Computed values

Measurements on V5Ge3 (I4/mcm) find a = 9.55, c = 4.83 Å (W5Si3 type). DFT (PBEsol) predicts that V5Ge3 [I4/mcm] has a theoretical density of 7.322 g/cm^3, an average nearest-neighbor distance of 2.469 Å, a unit-cell parameter a of 9.470 Å, a lattice parameter c of 4.781 Å and a mean first-shell distance ⟨R⟩ for the V site of 2.670 Å.